DFT results

* reaction MoBr3(g) + e⁻ → MoBr2(g) + Br⁻(g): PBE0-D3(BJ)//ωB97X-D3(BJ) (remark: not checked against measurements) thermochemical reaction threshold ΔE(0 K) 0.06 eV
* a-HfO2, one Ar atom, passing through a ring of 5 Hf and 5 O at one periodic cell's bottleneck, centred 1.43 Å from the nearest atom of the undisturbed structure, closest contact 2.46 Å between Ar of the gas and O of the glass: PBE0-D3(BJ) on r2SCAN+rVV10 geometries (remark: not checked against measurements; a learned potential made the glass; bonds of the glass change) activation energy for permeation, from the gas phase to the top of the easiest path through the glass 5.41 eV, migration energy Em (deepest site to the peak of the lowest-barrier path across the glass) 4.57 eV
* aqueous cleavage of the Si-O bond of Si(CH3)3-OSiH3 (a cluster model of a low-k organosilicate) by water (helped by acetic acid), with 3 extra water molecules treated explicitly, 1 mol L⁻¹ etchant, direct pathway involving no adduct: r2SCAN-D4/SMD//B3LYP-D4 (remark: this method missed its lab check; the change with temperature is unreliable) decadic logarithm of the Eyring–Polanyi rate per bond in s⁻¹ at 80 °C with etchant at 1 mol dm⁻³ -3.8
* interstitial C at the interfaces of SiO2 with both polar surfaces of 4H-SiC, 0.9 Å from the C-face 4H-SiC (000-1) interface (interface 2) into the amorphous SiO2, (2 O + 1 Si) bonded at q = +1, (2 O + 2 Si) bonded at q = -2: HISS (remark: one site in one model; shallow levels aren't counted; includes a wider rearrangement of the stack) most stable charge state from the VBM to the CBM of 4H-SiC 0.00 e
* interstitial O near the a-Al2O3/a-InGaZnO4 interface, 2.3 Å into the amorphous Al2O3 from interface 1, bonded to 1 Al + 1 In + 1 O at charge +1, bonded to 2 Al + 1 In at charge -2: HISS (remark: one site in one model; a metastable level in HSE06; includes a wider rearrangement of the stack; the defect moves or rebonds away from this site; not converged with the cell's size; the same calculation in HSE06 missed its lab check) (0/-1) charge transition level above the a-InGaZnO4 VBM 2.33 eV, (-1/-2) charge transition level above the a-InGaZnO4 VBM 1.74 eV
* P monomer on Ir(111): RPBE (remark: the same calculation in r2SCAN+rVV10 missed its lab check on barriers) hopping diffusion barrier E_hop along the lowest-barrier direction 0.498 eV
* Gd substituting for Hf at a (011)-oriented head-to-tail 90° domain wall in ferroelectric orthorhombic HfO2 (Pca21), defect on the (0.5, 0.5, 0) site of the non-polar parent cell, charge state -1, twinned by (a,c,b) so that b and c interchange, 74 Å² of domain-wall area per defect: HSE06 on r2SCAN+rVV10 geometries (remark: not checked against measurements; the two domains differ here, though by symmetry they shouldn't; the periodic cell distorts the wall's potential step; uncorrected for its images' field, which can attract the wall) absolute energy difference between the two domains 0.035 eV
* gas-phase dissociative electron attachment e⁻ + SnMe(NH2)3 → SnMe(NH2)2⁻ + NH2: r2SCAN-D4//ωB97X-D3(BJ) (remark: not checked against measurements) thermochemical reaction threshold ΔE(0 K) 1.19 eV
* a free-standing (100) film of 2 cation layers cut from non-polar orthorhombic (Pbcn) Hf0.5Zr0.5O2, indexed on a 4.9 × 5.7 × 5.2 Å cell, Hf and Zr in alternate planes, bare: r2SCAN+rVV10 (remark: not checked against measurements; the film left that phase as it relaxed, and what it became depends on the search) average bond length in cation layer 1 from the surface (averaged over both surfaces) 2.042 Å
* polar Pca2₁ ZrO2 containing Tm on 18.8% of cation sites together with compensating O-site vacancies on 4.69% of O sites, zero stress, one Zr26Tm6O61 special quasirandom structure (SQS): HSE06 (remark: the polar phase is strongly distorted) mean static dielectric constant at fixed strain 28.3, static dielectric tensor component ε11 at fixed strain, with 1 along the long axis a 22.8, constant-strain static dielectric constant, b-axis component 26.0, static dielectric constant parallel to the polarization axis c at constant strain 36.1
* EtCpH(ads) on Mo(110), EtCpH: 1-ethylcyclopentadiene: optB88-vdW//rev-vdW-DF2 (remark: the same calculation in rev-vdW-DF2 missed its lab check) binding energy to the surface (negative if bound) -2.47 eV, formation energy relative to CH4(g) and H2(g) 4.61 eV
* orthorhombic Sc5Re2C7 (space group Cmmm), structure optimized with r2SCAN, axes chosen so that b > a > c: r2SCAN + Boltzmann transport with a constant mean free path (remark: this method missed its lab check; so anisotropic that a polycrystal's value can lie far from the mean) apparent carrier concentration from the magnitude of the mean Hall coefficient at 295 K 1.05 ×10²² cm⁻³, Hall mobility at 295 K divided by the mean free path in nm 2.13 cm2/V·s
* TiN(001)/a-Al2O3/TiN(001) stack with an interstitial H, electrode side of interface 2, 3.6 Å from the interface, 8.6×10¹³ /cm²: LAK (remark: one site in one model; not checked against measurements) formation energy with EF at the electrode Fermi level, relative to H2 molecules 2.53 eV
* H/Ge(111), reaction SiH2Cl2(g) + H* → SiHCl2* + H2(g) (exchange with a surface group; the two bonds swap partners) at a surface Ge atom, 1.25 nm² simulation cell: HSE06-D3(BJ)//r2SCAN+rVV10 (remark: not checked against measurements) adsorption energy of the reactant before it reacts (negative values mean binding) -0.35 eV, E(separated products) − E(separated reactants) -0.57 eV, reaction energy from separated reactants to adsorbed products, before desorption -0.63 eV, product desorption energy 0.06 eV
* the gas-phase ion-pair formation e⁻ + InMe(OEt) → InMe⁺ + OEt⁻ + e⁻: r2SCAN-D4//ωB97X-D3(BJ) (remark: not checked against measurements) thermochemical reaction threshold ΔE(0 K) 7.64 eV
* gas-phase ion-pair formation e⁻ + i-C3F7I → CF3CFICF2⁺ + F⁻ + e⁻, parent molecule: heptafluoro-2-iodopropane: ωB97M-V//ωB97X-D3(BJ) (remark: not checked against measurements) thermochemical reaction threshold ΔE(0 K) 10.16 eV
* reaction TeCl2(g) + e⁻ → TeCl(g) + Cl⁻(g): B2GP-PLYP-D3(BJ)//ωB97X-D3(BJ) (remark: not checked against measurements) thermochemical reaction threshold ΔE(0 K) -1.04 eV
* monoclinic InGaZnO4 (space group P2/m), F-Sn pair (F_{i}–Sn_{Ga}), Ga and Zn ordered in rows, charge +1, spin 1/2, about Cs symmetry, nucleus: Ga with 4 O at 1.81 to 1.86 Å, 1.81 Å from the atom with the most spin: HSE06 nuclear quadrupole coupling constant (NQCC) of gallium-69 17.3 MHz, asymmetry of the EFG tensor 0.11, site spin magnetisation (Voronoi-cell integration) -0.010 electrons, s-orbital spin population in the atom's PAW sphere -0.004 electrons, p-orbital spin population in the atom's PAW sphere -0.007 electrons, integrated d spin density inside the atomic PAW sphere 0.002 electrons
* a-SiO2 with 4.1 Si-CH3 groups/nm², etch step (*O)3Si(CH3) + HF(g) + H2O(g) → (*O)2SiF(CH3) + *OH + H2O(g) (HF breaking the Si-O back bond, with H2O as the proton's relay), Si site with initial Si-O bond lengths of 1.61, 1.64 and 1.66 Å and Si-C of 1.84 Å, cleavage of the 1.66 Å bond, 1.45 nm² surface cell: HSE06-D3(BJ)//r2SCAN+rVV10 (remark: one patch of a glass that a learned potential made; one site of one small amorphous model) calculated pre-reaction bandgap of the thin slab with surface states 6.96 eV, HOMO level of the slab before the etch step (E_vac = 0) -7.94 eV, lowest unoccupied level of the slab relative to the vacuum level before reaction -0.98 eV, calculated HOMO–LUMO gap of the thin slab at the transition state, including surface states 6.60 eV
* AlN, Si atom occupying a N lattice site, charge state -1, free-carrier scattering neglected, defect concentration 1 × 10²⁰ cm⁻³, directionally averaged: r2SCAN + T-matrix and Boltzmann transport (remark: this method missed its lab check on dopants that give free carriers; the defect's scattering is probably a little low; the change in the bonds probably reaches beyond the atoms calculated) lattice thermal conductivity (T = 300 K, boundary mean free path Λb = 20 nm) 26.7 W/m-K, lattice thermal conductivity (T = 300 K, boundary mean free path Λb = 100 nm) 52.7 W/m-K, lattice thermal conductivity (T = 300 K, boundary mean free path Λb = 1000 nm) 87.3 W/m-K
* gas-phase reaction LaCl3(PH3)⁻ → LaCl2(PH3)⁻ + Cl: ωB97M-V//ωB97X-D3(BJ) (remark: not checked against measurements; a ground state's spin is unsure) energy change on dissociation at 0 K 5.59 eV
* solid AsI3, molecular crystal, space group R-3, 2 formula units per primitive cell: PBE0-D4//rev-vdW-DF2 (remark: the same calculation in rev-vdW-DF2 missed its lab check on differences between like compounds; the crystal's bond lengths may be wrong, to judge by measurements; the molecule's bonding changes as it leaves the crystal) static sublimation energy without vibrational contributions 103.2 kJ mol⁻¹, molar enthalpy of sublimation at T = 298 K 98.4 kJ mol⁻¹, D4 London dispersion contribution to the sublimation energy (no vibrations) 106.9 kJ mol⁻¹
* interstitial H near the a-HfO2/a-In3GaZn2O8 interface, depth of 3.6 Å in amorphous In3GaZn2O8 from interface 2, 1 O neighbor(s) in charge state +1, 1 Ga and 1 In neighbor(s) in charge state -1, EF = E_VBM of a-In3GaZn2O8, referenced to molecular H2: r2SCAN (remark: one site in one model; not checked against measurements) ΔHf (q = +1) -1.85 eV
* bare tungsten(110), reaction [C5H14NSi]* + HfCp2Me2 → Me* + [C5H14NSi]Hf(C5H5)2Me* (HfCp2Me2 = bis(cyclopentadienyl)dimethylhafnium) at a full inhibitor layer of (dimethylamino)trimethylsilane (bound by SiMe3(NMe2) → SiC5H14N* + ½ H2; 2.0 per nm²), A = 1.48 nm², P = 10 Pa: transition-state theory on optB88-vdW//r2SCAN+rVV10 (remark: not checked against measurements; from a constrained structure, not a true saddle; other bonds change too; with estimated vibrations) log10(k_−1/s⁻¹) for the reverse step at 250 °C -1.0
* the Σ31 (651)[-111] symmetric tilt grain boundary in fcc Cu: RPBE (remark: not checked against measurements) work of separation into two free surfaces 2.08 J/m²
* •N≡Ga3 center near the SiO2 interface with polar GaN surfaces, 0.8 Å into the GaN from interface 2, the N face, (000-1), of GaN against SiO2, total charge 0, reaction: N• + H2 → N-H + H: RPBE (remark: one path at one site in one model; a higher saddle may be missing; not checked against measurements) ΔE‡ (forward) 0.89 eV, reverse reaction barrier 1.07 eV
* amorphous Ga-Zn oxide (Ga:Zn = 1:2), Zn atom (bonded to 4 O; 2.56 Å from the defect) at interstitial H (charge +1; as a hydroxyl; nearest metals Ga at 2.4 Å, Zn at 2.5 Å, Zn at 2.5 Å, Zn at 2.6 Å and Zn at 2.8 Å): r2SCAN (remark: such values missed their lab check; a learned potential made the glass; includes a lasting rearrangement of the glass) ⁶⁷Zn quadrupolar coupling constant C_Q 19.5 MHz, asymmetry ηQ of the quadrupole coupling tensor 0.72
* orthorhombic NiSi (space group Pnma), free-standing (010) nanofilm (thickness 1.17 nm), slab of 7 atomic layers, ordered N adlayer (3.5 atoms/nm²) on the top surface, 300 K, transport along [100]: r2SCAN (remark: not checked against measurements) G_ball/W (ΔEF = -0.2 eV) 6.88 G₀/nm, G_ball/W (ΔEF = -0.1 eV) 6.84 G₀/nm, G_ball/W (ΔEF = +0.1 eV) 7.34 G₀/nm, G_ball/W (ΔEF = +0.2 eV) 7.69 G₀/nm
* In at the coincidence interface of Cu(111) with Ta-terminated trigonal Ta2N(0001), one solute atom per 0.72 nm², matched at 13:9 surface cells, rotated by 13.9°, Ta2N strained by -1.2% and -1.2%: r2SCAN (remark: this method missed its lab check; an idealized interface, with no sites tried inside the Ta2N; the conductor would break within itself first) Rice-Wang change in work of separation per solute atom, solute on the Cu fracture surface (negative if embrittling) -1.00 eV, solute-induced change in work of separation, with the solute on the Cu side after fracture -0.22 J/m²
* In-Ga-Zn oxide (amorphous, 2:3:1 metal atomic ratio), Ga atom (bonded to 4 O; 3.46 Å from the defect) at an O vacancy (charge +2; the missing O was bonded to 1 In, 1 Ga and 1 Zn; nearest metals In at 2.8 Å, Zn at 2.9 Å, Ga at 3.1 Å, In at 3.3 Å and Ga at 3.5 Å): r2SCAN (remark: not checked against measurements; a learned potential made the glass; includes a lasting rearrangement of the glass; without the cell's charged background, about 0.2 eV higher per unit of positive charge; with the core hole its sign may differ) initial-state Ga 1s core-level shift (CLS) from the mean Ga binding energy in the defect-free film -0.40 eV, defect-induced initial-state shift in the Ga 1s binding energy of the same atom 0.16 eV
* gas-phase dissociative electron attachment e⁻ + GaMe(OSiH3) → Ga(OSiH3) + CH3⁻: ωB97M-V//ωB97X-D3(BJ) (remark: not checked against measurements) thermochemical reaction threshold ΔE(0 K) 0.69 eV
* fluorinated α-Al2O3(0001) with 15.3×10¹⁴ bridging F/cm², after adsorbing 2.9×10¹⁴ HF/cm², in-plane supercell area: 1.37 nm2: HSE06//r2SCAN+rVV10 (remark: a rebuilt layer, which a real surface needn't reach) change in vacuum level on surface modification, aligned to the potential in the slab interior -0.29 eV